Crystal, Symmetry, Functional, Remark, Result
ordered Ge₀.₉Si₀.₁, "I4̄m2, no. 119", Tersoff (force field), without LO-TO splitting, highest optical phonon frequency at Γ 432 cm⁻¹
Hf₂SiN₄, "Fd3̄m, no. 227", r2SCAN, -, cell volume per atom 11.5 Å3/atom